DFT results

We ran r2SCAN on Rh₃Hf₅ (space group P4/mmm, no. 123) and found that its energy of formation is -0.7 eV/atom.

When Na₂SbB₃O₈ (space group P2₁/c, no. 14) is calculated with r2SCAN, the elastic constant (C11) is 208 GPa, the elastic constant (C12) is 28.7 GPa, the elastic constant (C13) is 8.0 GPa, the elastic constant (C22) is 118 GPa, the elastic constant (C23) is 24.6 GPa and the elastic constant (C33) is 72.2 GPa.